Computed values

| Compound | System | Theory | Remark | Overall energy barrier for the domain wall to pass the defect, easier direction [eV] | ΔE_barrier for the DW to pass the defect, overall, harder direction [eV] |
|---|---|---|---|---|---|
| polar orthorhombic Pca2₁ HfO2 with an O vacancy at the 180° domain wall on (010) | with the tetragonal pattern kept and the polar layers in register, at +1% biaxial strain across the polar axis, charge +2, defect at (0.25, 0.75, 0.25) of the non-polar parent's cell, 3-fold O site, one defect per 53 Å² of wall, wall moving with oxygen staying in its cation tetrahedron | r2SCAN on r2SCAN+rVV10 geometries | not checked against measurements; the wall slides freely from some places; uncorrected for its images' field, which can attract the wall | 0.843 | 0.864 |